First-principles data

Formula & Symmetry & Functional & E_mix (ref. CuIn3P2S2 and CuGa3P2S2, both P-4m2) [meV/atom] \\
\hline
Cu2In3Ga3P4S4 & I222 & PBEsol & 5.987 \\